Simulation summary

* monoclinic ClFeO2 (space group C2/m, #12): optPBE-vdW magnetic moment per atom 0.1 μB per atom